DFT results

Q: What does r2SCAN+D3(BJ)-ATM give for InGa₄P₃Sb₂ [R3m] (biaxially strained by -1.5% in the (0001) plane)?
A: The strain energy is 5.316 meV/atom and the half-trace of the in-plane stress tensor (compression negative) is -2.384 GPa.

Q: What does SOGGA11 give for intermetallic MgTiPtCu [F-43m] (cell parameters taken from MgTiPtPd)?
A: The density of electronic states g(E) within roughly 0.2 eV on either side of the Fermi level is 0.849 states/eV per atom and the average vF is 3.030 10⁵ m/s.

Q: What does r²SCAN give for tin lead silicide (SnPb₇Si₄) [P1]?
A: The formation enthalpy is 0.22 eV per atom.

Task: estimate the optB88-vdW result for vanadium iron fluoride (VFeF₆) [R-3] (+2% biaxial (0001) strain at constant perpendicular cell length).
Answer: density of electronic states g(E) within roughly 0.2 eV on either side of the Fermi level 0.587 states/eV per atom, spin polarisation near the Fermi level -100 % and largest atomic spin magnetic moment 3.855 Bohr magnetons

Task: estimate the r²SCAN result for gold manganese oxide (AuMnO₂) [C2/m] (remark: not the ground state).
Answer: largest atomic spin magnetic moment 3.514 Bohr magnetons, density of electronic states g(E) within roughly 0.2 eV on either side of the Fermi level 0.050 states/eV per atom and spin polarisation near the Fermi level 99.65 %

Task: estimate the HSE result for spinel zinc gallate [Fd-3m] (uniaxial strain ε = -1.5% along [110]).
Answer: ρ_calc 6.204 g/cm3, mean NN distance 1.974 Å, min. Ga–1NN distance 1.979 Å, longest Ga bond length in the first coordination shell 1.999 Å and average Poisson strain 0.441 %
When unstrained ZnGa2O4 (Fd-3m) is measured, the density is 6.15 g/cm³.

Q: What does r²SCAN give for indium gallium sulfide (In₃GaS₄) [Cmcm]?
A: The average volume per atom is 25.9 A^3/atom.

Task: estimate the OFR2 result for IrAl3 [P2/c].
Answer: density of electronic states g(E) within roughly 0.2 eV on either side of the Fermi level 0.287 states/eV per atom